First-principles data

| crystal | space group | system | method | remark | result |
|---|---|---|---|---|---|
| MoPt₂Ge₃ | Pmc2₁ | - | DFT-r2SCAN | - | lattice parameter a 3.618 Å; b 9.394 Å; c lattice constant 5.625 Å; mass density 12.23 g/cc; average nearest-neighbor distance ⟨dNN⟩ 2.503 Å; smallest interatomic separation 2.462 Å |
| (1 0 0)-oriented V₇Ge surface | I4/mmm | film 10.5 angstroms in thickness | DFT-r2SCAN | - | density of states within about 0.2 eV of the Fermi energy 1.270 states/eV per atom |
| Hf2In4Ga | P4/mbm | (100) surface, 15.0 Å film | DFT (LDA) | - | work function 3.86 eV |
| Ta2AlC MAX phase | P63/mmc | (10-10) surface, 13.3 Å film | DFT-PBEsol | - | specific surface energy 3.29 J/m² |
| MoCr8 | - | (101) film, about 8 Å thick ({310} on the underlying cubic axes), with W for the outermost Cr | HISS | - | density of states within about 0.2 eV of the Fermi energy 0.578 states/eV per atom |
| 2H-TaS2 | P63/mmc | La substituting for Ta, 1 in 8 | HSE06+D3(BJ) | doubtful: it includes the strain energy of another functional's geometry | ΔE_sub 0.97 eV |
| BaCaAu₂ | P4/mmm | - | SCAN+rVV10 | - | density of states within about 0.4 eV of the Fermi energy 0.647 states/eV per atom |
| RuNi2Cu2 | R-3m | (11-20) surface, 8.9 Å film | DFT-HSE06 | - | density of states within about 0.2 eV of the Fermi energy 0.491 states/eV per atom |
| In₆TeS₂Se₃ | Cm | neutral Te antisite on the S site (Te_S) (site 2 of 2), 36 atoms/cell | r2SCAN+D3(BJ) | - | average outward displacement of the defect's nearest neighbors 0.117 Å; largest atomic shift in the host crystal 0.175 Å |
| (1 1 0)-oriented MoCo₈ surface | I4/mmm | film 15.8 angstroms in thickness | DFT-r2SCAN | - | calculated E_gap 0.00 eV |
| Pd₄Ag₃Ga | I4/mmm | - | MACE-MPA-0 (machine-learned potential) | without LO-TO splitting | highest Γ-point phonon frequency 185 cm^-1 |
| RhPd₃As₈ | R3̄ | Au atom occupying a Pd lattice site (Au_Pd), 1/6 substitution | MS0 | doubtful: it includes the strain energy of another functional's geometry | ΔE_sub 0.61 eV |
| Ti3SiO8 | Cm | neutral O vacancy (site 3 of 8), 36-atom cell | vdW-DF-C09 | - | total magnetization of the cell 1.995 μB; highest spin moment of any atom 0.653 μB |
| (0 0 1)-oriented Au₅Ag₆Cu surface | Immm | film 12.0 angstroms in thickness | DFT-r2SCAN | - | density of states within about 0.2 eV of the Fermi energy 0.268 states/eV per atom |
| CoGe₂ | - | (100)-cut slab, film thickness ~7 Å | DFT-HSE06 | - | work function 4.74 eV |
| Ti2Ga3 | P4/m | - | DFT (LDA) | doubtful: it includes the strain energy of another functional's geometry | heat of formation -0.53 eV/atom |
| (1 0 0)-oriented KAuO₂ surface | Cmcm | film 10.8 angstroms in thickness | DFT-r2SCAN | - | ionization energy 3.99 eV |
| (101̄0)-oriented ZrTaAlC surface | P6₃mc | film 5.5 angstroms in thickness | DFT-PBEsol | - | work function 4.26 eV |
| LiO | P4₂/mnm | neutral missing Li atom (v_Li), 32-atom supercell, Li-rich conditions | DFT-PBEsol | - | energy of formation 3.75 eV |
| (1 0 0)-oriented Ag₃AsS₄ surface | Pmn2₁ | film 15.5 angstroms in thickness | DFT (LDA) | - | electron affinity (EA) 4.99 eV |
| L12 TiIr₃ | - | Y atom occupying a Ti lattice site (Y_Ti), 1/8 substitution | DFT-PBEsol | - | density of states within about 0.4 eV of the Fermi energy 0.769 states/eV per atom |
| Hf2SSe3 | P21/m | sheet, 2 layers | r2SCAN+D3(BJ) | - | cleavage energy Ecl 0.36 J/m² |
| La₂Sc₂Ge₂C | I4/mmm | - | DFT-r2SCAN | doubtful: the average over energy may be far from the value at the Fermi level itself, and can even change the other way | density of states within about 0.4 eV of the Fermi energy 0.272 states/eV per atom |
| (1 0 0)-oriented Sc₂Au₂Zn₃ surface | C2/m | film 4.4 angstroms in thickness | DFT-r2SCAN | - | density of states within about 0.2 eV of the Fermi energy 0.665 states/eV per atom |
| RuCuO₄ | - | (010)-cut slab, ~9 Å slab cut parallel to {100} of the tetragonal parent structure, with N occupying the outermost O sites | DFT (LDA) | - | density of states within about 0.2 eV of the Fermi energy 0.330 states/eV per atom |
| rock-salt InAs | - | Li atom occupying an In lattice site (Li_In), 1/16 substitution | DFT-r2SCAN | doubtful | ΔE_sub -0.12 eV |
| (112̄0)-oriented V₃Mo₂ surface | R3̄m | film 4.2 angstroms in thickness | PET-MAD-S 1.6 (machine-learned potential) | - | specific surface energy 2.92 J/m² |
| MgTe | R3m | In substituting for Mg (site 1 of 3), 1 in 21 | SCAN+rVV10 | - | total magnetization of the cell 1 μB; highest spin moment of any atom 0.198 μB |
| Na₄SnSe₄ | P4̄2₁c | - | HSE12 | - | calculated minimum direct band gap 2.797 eV |
| InGaS₃ | P6₁ | Si atom occupying a Ga lattice site (Si_Ga), 1/6 substitution | DFT (LDA) | doubtful: it includes the strain energy of another functional's geometry | ΔE_sub 0.94 eV |
| LaScZn₄ | F4̄3m | Ti atom occupying a Sc lattice site (Ti_Sc), 1/4 substitution | vdW-DF2 | - | density of states within about 0.4 eV of the Fermi energy 0.713 states/eV per atom; spin polarization near the Fermi level 9.84 %; total magnetization of the cell 2.046 μB; highest spin moment of any atom 1.511 μB |
| WGe₂ | I4/mmm | Ag atom occupying a W lattice site (Ag_W), 1/9 substitution | DFT-HSE06 | - | density of states within about 0.4 eV of the Fermi energy 0.169 states/eV per atom |